Simulation summary

EAM (force field) predicts that TiCo$_{2}$PtAl$_{2}$ (space group Amm2) (remark: doubtful: it relaxed to a cell whose proportions differ from the given one's by over 8%) has a frequency of the lowest Γ-point optical mode (negative values denote imaginary frequencies) of -74.71 cm⁻¹.

r2SCAN meta-GGA predicts that HT-TiPtGe (space group Pnma) has an atomic volume of 15.6 A^3/atom.

PET-OMat-S (machine-learned potential) predicts that MnCoNi$_{2}$ (space group C2/m) has a Voigt–Reuss–Hill shear modulus of 73.58 GPa, an aggregate Young's modulus Y (VRH) of 186.8 GPa, a Poisson's ratio (Voigt–Reuss–Hill average) of 0.270, a longitudinal sound velocity v$_{l}$ (polycrystalline) of 5.247 km/s, a polycrystalline shear wave velocity of 2.947 km/s and a Debye temperature from elastic constants of 434.7 K.

PBEsol+SOC predicts that Ba2MnVO6 (space group Fm-3m) (at 10 GPa) has a calculated band gap E$_{g}$ of 0.00 eV.